First-principles data

Q: What does r²SCAN+D3(BJ) give for rhombohedral Sb4SSe3Te2 [#160] ((0001)-plane biaxial strain: -3%)?
A: The direction-averaged hole mass m_h (harmonic mean) is 0.707 m₀, the E(ε) − E(0) is 15.83 meV/atom and the avg. in-plane stress (+ = tension) is -3.075 GPa.

Q: What does DFT-PBEsol give for Hf3Zr3PdSb2 [P-62m] (+4.5% biaxial strain in the (0001) plane)?
A: The calculated bandgap energy is 0.00 eV.

Task: estimate the RPA@r²SCAN result for hexagonal Zn2WMoN4 [#187].
Answer: ΔH_f -0.35 eV per atom

Task: estimate the MS1 result for monoclinic YScTl2Te4 [#10].
Answer: volume per atom 33.5 Å3/atom

Q: What does SOGGA give for rhombohedral Ta2Fe3Ni [#166] (ferromagnetic alignment)?
A: The calculated bandgap energy is 0.00 eV.

Q: What does DFT-r2SCAN give for hexagonal InGaS3 [#169]?
A: The m_e* is 0.25 m₀.

Task: estimate the MACE-MPA-0 (machine-learned potential) result for rhombohedral Pd3Tl2SeS [#160].
Answer: G_H 13.04 GPa, isotropic Young's modulus in the Voigt–Reuss–Hill (VRH) scheme 34.96 GPa, single-crystal elastic constant C11 57.81 GPa, single-crystal elastic constant C12 32.10 GPa, single-crystal elastic constant C13 23.09 GPa and single-crystal elastic constant C33 57.05 GPa

Q: What does DFT-HSE06 give for orthorhombic HfMo5 [#65]?
A: The DOS within ~0.2 eV of E_F is 0.380 states/eV per atom, the G_H is 114.9 GPa, the isotropic Young's modulus in the Voigt–Reuss–Hill (VRH) scheme is 298.1 GPa, the Voigt-Reuss-Hill Poisson ratio ν_VRH is 0.297, the speed of sound (longitudinal, polycrystalline) is 5.943 km s⁻¹ and the shear sound speed (polycrystalline) is 3.193 km s⁻¹.

Q: What does DFT-HSE06 give for monoclinic Cd5SSeTe3 [#8]?
A: The cell parameter a is 23.37 Å, the cell length b is 4.484 Å, the c-axis length is 6.307 Å, the ρ is 5.509 g/cc, the average nearest-neighbor distance is 2.692 Å and the interaxial angle β in the conventional cell is 105.6 deg.

Task: estimate the WC result for Ba2SO [Pmma].
Answer: ΔH_f -2.43 eV per atom

Q: What does DFT-r2SCAN give for orthorhombic TiNb3P4 [#25]?
A: The ΔH_f is -0.87 eV per atom.

Task: estimate the optB88-vdW result for monoclinic Ca3La6BC2Sn3 [#12].
Answer: DOS within ~0.4 eV of E_F 0.488 states/eV per atom

Q: What does r²SCANh give for monoclinic LiY2RuO6 [#12]?
A: The calculated bandgap energy is 1.98 eV.

Q: What does DFT-PBEsol give for tetragonal Ti2Mn2Ni2GaAl [#115]?
A: The volume per atom is 12.2 Å3/atom.

Q: What does DFT-HSE06 give for monoclinic Mo2TiSe3Te3 [#8]?
A: The calculated bandgap energy is 0.00 eV.

Task: estimate the DFT-r2SCAN result for MnNi2Al [P4/mmm].
Answer: Voigt-Reuss-Hill Poisson ratio ν_VRH 0.277, speed of sound (longitudinal, polycrystalline) 6.415 km s⁻¹, shear sound speed (polycrystalline) 3.561 km s⁻¹ and Debye temperature Θ_D from the average sound velocity 515.8 K